Q: What does DFT (r2SCAN) give for Ti₃TaC₄ (Pm3̄m, cubic)?
A: The magnetization M is 0.00 μB/atom.

Q: What does r2SCANh give for La₁₂TaSb₃O₂₈ (C2/m, monoclinic)?
A: The magnetization M is 0.00 μB/atom.